{"compound": "Pd3Cu3Au2", "space_group": "Pmmm", "method": "r2SCAN", "formation energy from the elements [eV/atom]": -0.1}
{"compound": "HgCd2O3", "space_group": "R-3m", "method": "r2SCAN", "formation energy from the elements [eV/atom]": -1.0}
{"compound": "Cd2PdO4", "space_group": "Pbam", "method": "r2SCAN", "formation energy from the elements [eV/atom]": -1.0}
{"compound": "Sr4NiFe3O12", "space_group": "Im-3m", "method": "r2SCAN+U", "formation energy from the elements [eV/atom]": -2.1}
{"compound": "La2PdAg", "space_group": "Amm2", "method": "r2SCAN", "formation energy from the elements [eV/atom]": -0.5}
{"compound": "V4Mo3Pd", "space_group": "P4/mmm", "method": "r2SCAN", "formation energy from the elements [eV/atom]": -0.1}
{"compound": "C9H7FO", "space_group": "P-1", "method": "r2SCAN+rVV10", "formation energy from the elements [eV/atom]": -0.2}
{"compound": "Fe3P6O20", "space_group": "C222_1", "method": "r2SCAN+U", "formation energy from the elements [eV/atom]": -2.2}
{"compound": "Rb2UI2Br4", "space_group": "C2/m", "method": "r2SCAN+U", "formation energy from the elements [eV/atom]": -1.7}
{"compound": "Mg5Nb3N8", "space_group": "R-3m", "method": "r2SCAN", "formation energy from the elements [eV/atom]": -1.2}
{"compound": "Ag5Cu2F12", "space_group": "Cm", "method": "r2SCAN+U", "formation energy from the elements [eV/atom]": -1.4}
{"compound": "RbHgCrF6", "space_group": "P312", "method": "r2SCAN+U", "formation energy from the elements [eV/atom]": -2.6}